Calculated properties

Compound, Space group, Functional, Result
CeHPo, P-6m2, r²SCAN, zz component of the H electric-field-gradient tensor in its principal axis system -0.31 ×10²¹ V/m²; EFG asymmetry parameter η at the H site 0.03; absolute value of eQV_zz/h at the hydrogen nucleus 0.021 MHz; frequency of the uppermost H NQR line 0.016 MHz; zz component of the Po electric-field-gradient tensor in its principal axis system 13.9 ×10²¹ V/m²; EFG asymmetry parameter η at the Po site 0.06
AgGeTeS, "Cm, #8", r2SCAN+rVV10, zz component of the Ag electric-field-gradient tensor in its principal axis system 8.67 ×10²¹ V/m²; EFG asymmetry parameter η at the Ag site 0.43; zz component of the Ge electric-field-gradient tensor in its principal axis system -10.7 ×10²¹ V/m²; EFG asymmetry parameter η at the Ge site 0.01; absolute value of eQV_zz/h at the germanium nucleus 50.9 MHz; frequency of the uppermost Ge NQR line 8.48 MHz